{"formula": "O6 Sr1 W2", "sg": "C2/m", "case": "(010) surface, film 8.8 angstroms in thickness", "xc": "DFT-PBEsol", "valence band maximum below the vacuum level [eV]": 5.89}
{"formula": "As1 P1", "sg": "C2/m", "case": "2D sheet, 1-layer-thick film", "xc": "vdW-DF", "valence band maximum below the vacuum level [eV]": 5.75}
{"formula": "SrSeO3 (strontium selenite)", "sg": "P21/m", "case": "(001) surface, film 6.2 angstroms in thickness", "xc": "DFT-HSE06", "valence band maximum below the vacuum level [eV]": 6.51}
{"formula": "ordered In0.25Al0.75As0.25Sb0.75", "sg": "Cm", "case": "(010) surface, film 6.5 angstroms in thickness", "xc": "DFT (LDA)", "valence band maximum below the vacuum level [eV]": 5.15}
{"formula": "Bi2SSe2", "sg": "R3m", "case": "sheet, 2 layers", "xc": "DFT (LDA)", "remark": "doubtful", "valence band maximum below the vacuum level [eV]": 6.41}
{"formula": "Cs1 H2 O2 P1", "sg": "Pnma", "case": "(100) surface, film 12.7 angstroms in thickness", "xc": "rSCAN", "valence band maximum below the vacuum level [eV]": 5.95}
{"formula": "WTe2 (tungsten ditelluride)", "sg": "P-6m2", "case": "2D sheet, 1-layer-thick film", "xc": "HISS+SOC", "valence band maximum below the vacuum level [eV]": 4.67}
{"formula": "Mg6 N1 Si2", "sg": "Fm-3m", "case": "(111) surface, film 9.8 angstroms in thickness", "xc": "r²SCAN+rVV10", "valence band maximum below the vacuum level [eV]": 4.10}
{"formula": "ordered In0.2Ga0.2Al0.6P", "sg": "R3m", "case": "(11-20) surface, film 5.9 angstroms in thickness", "xc": "DFT-r2SCAN", "valence band maximum below the vacuum level [eV]": 5.73}
{"formula": "ordered AlP0.5Sb0.5", "sg": "R3m", "case": "(11-20) surface, film 10.3 angstroms in thickness", "xc": "DFT-PBEsol", "valence band maximum below the vacuum level [eV]": 5.01}
{"formula": "alpha-tin", "sg": "Fd-3m", "case": "(311) surface, 5.9 Å thick hydrogen-passivated film", "xc": "PBEsol+D3(BJ)", "valence band maximum below the vacuum level [eV]": 5.02}
{"formula": "Ga1 Mg1 Sc1", "case": "(110)-oriented film, with a thickness of about 9 Å", "xc": "DFT-PBEsol", "valence band maximum below the vacuum level [eV]": 3.93}
{"formula": "InAl2N3", "sg": "Cc", "case": "(010) surface, 9.7 Å film", "xc": "SG4", "valence band maximum below the vacuum level [eV]": 5.06}
{"formula": "Ca1 Cl6 Cs1 Sb1", "sg": "P312", "case": "(11-20) surface, film 3.5 angstroms in thickness", "xc": "DFT-HSE06", "valence band maximum below the vacuum level [eV]": 7.16}
{"formula": "CoPSe (cobalt phosphoselenide)", "sg": "P21/c", "case": "(100) surface, film 11.1 angstroms in thickness", "xc": "BEEF-vdW", "valence band maximum below the vacuum level [eV]": 5.16}
{"formula": "ordered Hg0.5Zn0.5Te", "sg": "I-42d", "case": "(110) surface, film 11.1 angstroms in thickness", "xc": "DFT-PBEsol", "valence band maximum below the vacuum level [eV]": 5.00}
{"formula": "BaAg2GeS4", "sg": "I222", "case": "(001) surface, 11.9 Å film", "xc": "DFT-r2SCAN", "valence band maximum below the vacuum level [eV]": 5.12}
{"formula": "Li6UO6 (hexalithium uranate)", "sg": "R-3m", "case": "(10-11) surface, film 15.5 angstroms in thickness", "xc": "PBEsol+SOC", "valence band maximum below the vacuum level [eV]": 4.38}
{"formula": "Ba2 Br2 Hg1 O2", "sg": "C2/m", "case": "(010) surface, film 4.2 angstroms in thickness", "xc": "HISS+SOC", "valence band maximum below the vacuum level [eV]": 7.41}
{"formula": "Co1 F6 Pt1", "sg": "R-3", "case": "(10-10) surface, film 5.8 angstroms in thickness", "xc": "DFT-r2SCAN", "valence band maximum below the vacuum level [eV]": 8.11}
{"formula": "Hg2 Mg1 S1 Se2", "sg": "Cmc21", "case": "(010) surface, film 7.3 angstroms in thickness", "xc": "HLE16", "valence band maximum below the vacuum level [eV]": 7.27}
{"formula": "In1 S1 Sb1 Se2", "sg": "P3m1", "case": "2D sheet, 1-layer-thick film", "xc": "revTPSS", "remark": "doubtful", "valence band maximum below the vacuum level [eV]": 5.36}
{"formula": "ordered BiSbS0.5Te2.5", "sg": "Cm", "case": "2D sheet, 2-layer slab", "xc": "DFT (LDA)", "valence band maximum below the vacuum level [eV]": 5.14}
{"formula": "Br6 Cs1 Sb1 Sn1", "sg": "P312", "case": "(11-20) surface, film 11.2 angstroms in thickness", "xc": "N12-SX", "valence band maximum below the vacuum level [eV]": 6.69}
{"formula": "ordered Hg0.5Zn0.5S", "sg": "R3m", "case": "(11-20) surface, film 7.9 angstroms in thickness", "xc": "DFT-r2SCAN", "valence band maximum below the vacuum level [eV]": 6.12}
{"formula": "Hf1 I6 Na2", "case": "2D sheet", "xc": "DFT-HSE06", "valence band maximum below the vacuum level [eV]": 7.20}
{"formula": "Ag2 Mg1 Si1 Te4", "sg": "I-42m", "case": "(100) surface, film 12.6 angstroms in thickness", "xc": "TASK", "valence band maximum below the vacuum level [eV]": 5.71}
{"formula": "CdMn2Br6", "case": "neutral Mn vacancy in a sheet, 36-atom cell", "xc": "HSEsol", "valence band maximum below the vacuum level [eV]": 6.71}
{"formula": "Eu1 Ge1 Li2 S4", "sg": "I-42m", "case": "(100) surface, film 13.0 angstroms in thickness", "xc": "DFT-PBEsol", "valence band maximum below the vacuum level [eV]": 4.45}
{"formula": "Ga5 In1 Se3 Te3", "sg": "Cm", "case": "2D sheet, 2-layer slab", "xc": "vdW-DF-cx", "remark": "doubtful", "valence band maximum below the vacuum level [eV]": 5.21}
{"formula": "ordered PbSnS1.5Se0.5", "sg": "R-3m", "case": "(10-10) surface, film 3.6 angstroms in thickness", "xc": "DFT (LDA)", "valence band maximum below the vacuum level [eV]": 4.62}
{"formula": "CsBH4 (cesium borohydride)", "sg": "F-43m", "case": "(110) surface, film 12.8 angstroms in thickness", "xc": "DFT-HSE06", "valence band maximum below the vacuum level [eV]": 7.06}